Zn₃Sc₂La in P4/mmm, tetragonal
functional: r2SCAN
absorption of a small sphere in water (400 to 700 nm): 17 μm²/μm³
absorption of a small sphere in water (700 to 1350 nm): 6.5 μm²/μm³

Al₇Ga₂W₂ in C2/m, monoclinic
functional: r2SCAN
absorption of a small sphere in water (400 to 700 nm): 8.7 μm²/μm³
absorption of a small sphere in water (700 to 1350 nm): 4.0 μm²/μm³

Ca2MgPt3Ga4 in P-4m2
functional: r2SCAN
absorption of a small sphere in water (400 to 700 nm): 30 μm²/μm³
absorption of a small sphere in water (700 to 1350 nm): 4.2 μm²/μm³

PrGeSi in Imma
functional: r2SCAN
nearest neighbours (Si–Si): 2.38 Å
nearest neighbours (Ge–Si): 2.50 Å
nearest neighbours (Pr–Ge): 3.20 Å

TaCr₂O₆ in P3̄1m, trigonal
functional: r²SCAN+U
interband ε2 (3 eV): 2.0
interband ε2 (5 eV): 7.0

Zn₂MgSc in P6₃/mmc, hexagonal
functional: r2SCAN
reflectance (450 nm): 44 %
reflectance (550 nm): 51 %
reflectance (633 nm): 53 %
reflectance (650 nm): 53 %

Be₄Ni₂Si in P6₃mc, hexagonal
functional: r2SCAN
interband ε2 (3 eV): 17
interband ε2 (5 eV): 13

WAgCsS₄ in P2₁/m, monoclinic
functional: r²SCAN+rVV10
energy above hull: 57 meV/atom
cohesive energy: 4.30 eV/atom
density: 4.67 g/cm³
formation energy with spin-orbit coupling: -0.769 eV/atom

Ca₂Sb in I4/mmm, tetragonal
functional: r²SCAN+rVV10
field gradient Vzz (Sb): -3.53 ×10²¹ V/m²
field gradient's asymmetry (Sb): 0.00
quadrupole coupling size (Sb): 46.3 MHz
highest NQR line (Sb): 13.9 MHz

BiInBa in Pnma, orthorhombic
functional: r²SCAN+rVV10
nearest neighbours (In–Bi): 3.09 Å
nearest neighbours (Ba–In): 3.37 Å

GaIrBa₂ in R3m, rhombohedral
functional: r²SCAN+rVV10
mean Bader charge (Ba): 0.82 e
mean Bader charge (Ir): -1.62 e
mean Bader charge (Ga): -0.02 e

C₁₈H₁₀Cl₄N₂ in P1̄, triclinic
functional: r²SCAN+rVV10
electron density of states mass: 5.3 m_e
effective density of conduction states at 300 K: 3.1e+20 per cm³
distance to the next conduction band: 0.00 eV
hole mass: 13 m_e
hole density of states mass: 9.9 m_e
effective density of valence states at 300 K: 7.8e+20 per cm³

Ca₂RbBr₅ in Immm, orthorhombic
functional: r²SCAN+rVV10
nearest neighbours (Ca–Br): 2.85 Å
nearest neighbours (Rb–Br): 3.68 Å

Sr3Al2HfO8 in P-3m1
functional: r2SCAN
electrons per atom (filled shells, Al 3p): 0.7
band centre from the valence band top (filled shells, Al 3p): -3.07 eV
electrons per atom (filled shells, Hf 5d): 1.8
band centre from the valence band top (filled shells, Hf 5d): -3.83 eV
electrons per atom (filled shells, O 2p): 5.2
band centre from the valence band top (filled shells, O 2p): -2.32 eV

Al₃AuTi₂ in P6₃/mmc, hexagonal
functional: r2SCAN
theoretical band gap: 0.00 eV

Ga₃IrSc₃ in C2/m, monoclinic
functional: r2SCAN
mean Bader basin volume (Sc): 12.1 Å³
mean Bader basin volume (Ir): 26.6 Å³
mean Bader basin volume (Ga): 23.0 Å³